4-atom Sb nucleus on an Ag(111) substrate, lowest flat-lying form; r²SCAN+rVV10; min. d(Sb–Sb), intracluster: 2.92 angstrom; distance to the nearest surface Ag atom: 2.85 angstrom; q_B(cluster): 0.17 e; net Hirshfeld spin moment of the cluster: 0.0 μB; cluster/support interaction energy with the isolated cluster kept at its adsorbed geometry (positive for attraction): 5.69 eV
Sb_6 on clean Si(100)-p(2×2) with buckled dimers, lowest flat-lying form; r²SCAN+rVV10; min. d(Sb–Sb), intracluster: 2.89 angstrom; distance to the nearest surface Si atom: 2.60 angstrom; q_B(cluster): -0.06 e; net Hirshfeld spin moment of the cluster: 0.0 μB; cluster/support interaction energy with the isolated cluster kept at its adsorbed geometry (positive for attraction): 12.19 eV
supported Sb_2 on the bare CoSi2(111) surface terminated by the Si-Co-Si trilayer, lowest flat-lying form; r²SCAN+rVV10; min. d(Sb–Sb), intracluster: 3.00 angstrom; distance to the nearest surface Co atom: 2.60 angstrom; q_B(cluster): 0.23 e; net Hirshfeld spin moment of the cluster: 0.0 μB; cluster/support interaction energy with the isolated cluster kept at its adsorbed geometry (positive for attraction): 5.55 eV
Sb3 cluster adsorbed on monolayer MoSe2, lowest flat-lying form; r²SCAN+rVV10; min. d(Sb–Sb), intracluster: 2.71 angstrom; distance to the nearest surface Se atom: 3.35 angstrom; q_B(cluster): 0.13 e; net Hirshfeld spin moment of the cluster: 0.9 μB; cluster/support interaction energy with the isolated cluster kept at its adsorbed geometry (positive for attraction): 0.66 eV